DFT results

GGA-PBEsol gives Nb2SiC (P63/mmc) an average volume per atom of 13.6 A^3/atom.
PBE+U gives K2Sb2Fe2O7 (P-3m1) an average volume per atom of 19.7 A^3/atom.
GGA-PBEsol predicts that Pb2Si5C (P3m1) has a formation energy per atom of 0.66 eV atom⁻¹.
r2SCAN meta-GGA predicts that MgCdPd4Ga2 (P4/mmm) has a N(E) within ~0.2 eV of E_F of 0.369 states/eV per atom.
vdW-DF-C09 predicts that In3Ni3Pd2 (P-62m) has a N(E) within ~0.2 eV of E_F of 0.492 states/eV per atom.
HSE06 hybrid DFT gives Zn2MgCl6 (C2/m) a m_e* of 0.42 mₑ.
r2SCAN meta-GGA gives PbV3 (Cmcm) a Debye temperature Θ_D from the average sound velocity of 328.6 K.
SevenNet-0 (machine-learned potential) predicts that Ti3Cu8 (C2/m) has a bulk modulus of 88 GPa.
CHGNet 0.3.0 (machine-learned potential) predicts that SrZnF4 (I41/a) (+0.5% biaxial strain in the (100) plane) has a ΔE vs. the undeformed cell of 0.089 meV/atom and an average in-plane stress (tensile positive) of 0.273 GPa.
r2SCAN+D3(BJ) gives C12H6N2O2S (P21/c) (pressurized to 6 GPa) (remark: doubtful: the cell isn't fully relaxed) an orientationally averaged effective hole mass (harmonic average) of 1.905 mₑ.
mBJ predicts that Cs2TeO2F4 (I4/mmm) has a calculated band gap E_g of 5.68 eV.
GGA-PBEsol predicts that CdMn3Ge2 (P6/mmm) has a total magnetic moment per atom of 1.15 μB/atom.